DFT results

Ca3Ge0.619Sn0.381O in Pm-3m, random alloy; r2SCAN; average nearest-neighbor distance d(Ca–Ge) 3.34 Å; average nearest-neighbor distance d(Ca–Sn) 3.38 Å
B<sub>0.933</sub>In<sub>0.067</sub>P in P6<sub>3</sub>mc, substitutionally disordered alloy; r2SCAN; average nearest-neighbor distance d(B–P) 1.99 Å; average nearest-neighbor distance d(In–P) 2.36 Å
NbTiAlC in P63/mmc, random alloy; r2SCAN; average nearest-neighbor distance d(Nb–C) 2.17 Å; average nearest-neighbor distance d(Ti–C) 2.12 Å
CaAl<sub>3.6</sub>Ga<sub>0.4</sub>O<sub>7</sub> in C2/c, substitutionally disordered alloy; r2SCAN; average nearest-neighbor distance d(Al–O) 1.76 Å; average nearest-neighbor distance d(Ga–O) 1.84 Å
Cr<sub>0.25</sub>Mn<sub>0.75</sub>B<sub>4</sub> in Pnnm, substitutionally disordered alloy; r2SCAN; average nearest-neighbor distance d(Cr–B) 2.16 Å; average nearest-neighbor distance d(Mn–B) 2.15 Å
Fe<sub>0.5</sub>Cd<sub>0.5</sub>Pt in P4/mmm, substitutionally disordered alloy; r2SCAN; average Fe–Fe nearest-neighbor distance 2.79 Å; average nearest-neighbor distance d(Fe–Cd) 2.93 Å; average nearest-neighbor distance d(Fe–Pt) 2.74 Å; average Cd–Cd nearest-neighbor distance 2.90 Å; average nearest-neighbor distance d(Cd–Pt) 2.81 Å
LuV<sub>0.5</sub>Cr<sub>0.5</sub>O<sub>3</sub> in Pnma, substitutionally disordered alloy; r2SCAN+U; average nearest-neighbor distance d(V–O) 2.01 Å; average nearest-neighbor distance d(Cr–O) 1.99 Å
LiNb<sub>0.375</sub>Ta<sub>0.625</sub>O<sub>3</sub> in R3c, substitutionally disordered alloy; r2SCAN; average nearest-neighbor distance d(Nb–O) 2.00 Å; average nearest-neighbor distance d(Ta–O) 1.99 Å